First-principles data

[PBEsol ΔSCF on r2SCAN+rVV10 geometries] amorphous SiO2 surface at a coverage of 4.1 F atoms per nm², O atom (bonded to O and Si of the surface) of adsorbed atomic O, coverage 0.69 per nm² (remark: its lab check passed, but had no case like this; one small patch, and a learned potential made the glass; the surface is metastable, as it has a lower form; a bond of the surface opens; less sure, as electrons probably drifted into a level that the hole pulls down): O 1s BE (vs. E_vac of the adsorbate-free surface, one-point calibration to experiment) = 539.69 eV, XPS chemical shift of O 1s from the substrate component = 0.91 eV